Crystal	Space group	Method	Remark	me* [m0]
monoclinic ordered Al0.5Ga0.5Te	Cm	LDA	doubtful	0.24
monoclinic MoGaO3	C2/c	r²SCAN	not the ground state	0.40